Computed values

| Formula | System | Theory | Remark | Result |
|---|---|---|---|---|
| rearranged form of bare monoclinic HfO2(001), then modified (added HCl: 5.7 per nm²) | recoil ejection of HfCl2 from the surface, kick along the outward normal to the entire HfCl2 group with the ligands it shares with neighbours, 5 Hf–O and 1 Cl–Hf surface bonds, Hf 2.20 Å beneath the top atom, cell area 1.06 nm², 0 K | r2SCAN meta-GGA | not checked against measurements | frozen-atom removal energy (to take neutral HfCl2 far away with every atom frozen) 17.30 eV |
| bare Si(111), with adatoms and rest atoms (2×2) | recoil ejection of Si from the surface, surface-normal outward recoil of the topmost Si (4 Si-Si bonds to the surface), lateral cell 1.54 nm², 0 K | RPBE on r²SCAN geometries | the same calculation in r2SCAN missed its lab check on differences between elements' cohesive energies | frozen-atom removal energy (to take neutral Si far away with every atom frozen) 5.61 eV |